DFT results

* cubic Cs4KRb3Te4 [#215]: GGA-PBEsol V/N 52.9 Å³/atom
* B5N3Sb2 [Imm2]: PET-MAD-S 1.6 (machine-learned potential) V/N 10.8 Å³/atom